Calculations on H_i defect in amorphous In-Sn-Zn oxide, cation ratio In:Sn:Zn = 4:1:1 (model 3 (150 atoms/cell)) with r2SCAN (remark: a learned potential made the glass; not checked against measurements) yield an average site energy over all O sites, referenced to the lowest-energy configuration found, q = +1 of 0.84 eV and a SD of the energy over all O sites, q = +1 of 0.42 eV.